{"formula": "Cs3As2Cl9", "sg": "P-3m1", "xc": "r²SCAN+rVV10", "distance to the next valence band [eV]": 1.19}
{"formula": "Tl₂SnClF₅", "sg": "I4mm, no. 107", "case": "119Sn Mössbauer spectrum", "xc": "r²SCAN+rVV10", "isomer shift against CaSnO3 or SnO2 (Sn) [mm/s]": -0.05, "quadrupole splitting (Sn) [mm/s]": 0.07, "field gradient Vzz (Sn) [×10²¹ V/m²]": -0.87, "field gradient's asymmetry (Sn)": 0.00}
{"formula": "Ba₂Ag₃Al₅", "sg": "Ibam, no. 72", "xc": "r2SCAN meta-GGA", "mean Bader charge (Ba) [e]": 1.22, "mean Bader charge (Ag) [e]": -1.33, "mean Bader charge (Al) [e]": 0.31}
{"formula": "V₂CrRu", "sg": "P4/mmm, no. 123", "xc": "r2SCAN meta-GGA", "reflectance (450 nm) [%]": 60, "reflectance (550 nm) [%]": 62, "reflectance (633 nm) [%]": 59, "reflectance (650 nm) [%]": 58}
{"formula": "Sn₃MoF₉", "sg": "Cc, no. 9", "xc": "r²SCAN+U", "nearest neighbours (Mo–F) [Å]": 2.06, "nearest neighbours (Sn–F) [Å]": 2.06}
{"formula": "ScAu₆Si₂", "sg": "P4/mmm, no. 123", "xc": "r2SCAN meta-GGA", "states at Fermi level with spin-orbit coupling [per eV per atom]": 0.31}
{"formula": "TiTa2Se4S2", "sg": "P3m1", "xc": "r²SCAN+rVV10", "nearest neighbours (Ti–S) [Å]": 2.46, "nearest neighbours (Ta–Se) [Å]": 2.59}
{"formula": "ZrNb2N", "sg": "P4/nmm", "xc": "r2SCAN meta-GGA", "volume [Å³/atom]": 15}
{"formula": "Bi7Sb3", "sg": "R3m", "xc": "r²SCAN+rVV10", "remark": "metallic, and in good metals electrons carry most of the heat", "bulk over shear modulus": 1.96, "longitudinal sound speed [km/s]": 2.61, "transverse sound speed [km/s]": 1.44, "mean sound speed [km/s]": 1.61, "Debye temperature [K]": 147, "minimum lattice thermal conductivity [W/(m K)]": 0.29}
{"formula": "Ta₆FeRu₅", "sg": "Immm, no. 71", "xc": "r2SCAN meta-GGA", "largest spin moment within a sphere [μB]": 2.13}
{"formula": "Ca₆Pd₅Ag", "sg": "Cmmm, no. 65", "xc": "r2SCAN meta-GGA", "interband ε2 (3 eV)": 4.8, "interband ε2 (5 eV)": 3.5}
{"formula": "Co₂PoO₃Cl₂", "sg": "P2₁/m, no. 11", "xc": "r²SCAN+U+rVV10", "volume [Å³/atom]": 17}
{"formula": "La2Co2SnC", "sg": "Immm", "xc": "r2SCAN meta-GGA", "states at Fermi level with spin-orbit coupling [per eV per atom]": 0.84}
{"formula": "CoSbS", "sg": "P213", "xc": "r²SCAN shifted to the HSE06 gap", "refractive index at long wavelengths": 4.14, "electronic permittivity": 17.2, "refractive index at 589 nm": 5.66, "onset of direct absorption at 1 per μm [eV]": 1.59, "calculated onset above band gap [eV]": 0.18, "onset of direct absorption at 10 per μm [eV]": 1.87}
{"formula": "K₃Cr₂VTe₆", "sg": "C2/m, no. 12", "xc": "r²SCAN+rVV10", "states at the Fermi level [per eV per atom]": 0.22}
{"formula": "GeS", "sg": "P2₁2₁2₁, no. 19", "xc": "r2SCAN meta-GGA", "energy of formation [eV/atom]": -0.2, "expt.": "GeS (orthorhombic, Pnma): formation enthalpy -69 kJ/mol"}